Crystal & Space group & Method & Real permittivity ε′ at 633 nm & Imaginary part of the dielectric function at 633 nm \\
\hline
HfZr6Ti2 & P6/mmm & r2SCAN & 4.9 & 25 \\
tetragonal BaNi2As2 & I4/mmm & r2SCAN & 0.59 & 8.5 \\
Li3Pd3Al2 & R3m & r2SCAN & -14 & 6.9 \\
La2Ru3Ge5 & Ibam & r2SCAN & 6.8 & 18 \\
V4C2AsS & P-6m2 & r2SCAN & -2.1 & 17 \\
MgZn5Ga6 & P2/m & r2SCAN & -45 & 29 \\
Hf2Rh2In & P4/mbm & r2SCAN & 2.4 & 14 \\
SrPdGa & P63/mmc & r2SCAN & -10 & 5.8 \\
Ba4CdIn & P4/mmm & r2SCAN & -5.6 & 9.0 \\
CaLaCuGa & F-43m & r2SCAN & 2.5 & 21 \\
ScMg2Pt9 & P4/mmm & r2SCAN & 2.8 & 23 \\
CaLaRu2Si4 & Pm & r2SCAN & 4.6 & 14 \\